Compound, Symmetry, Functional, Heat of formation [eV atom⁻¹]
Hf₆CuBi₂, P6̄2m, r²SCAN, -0.22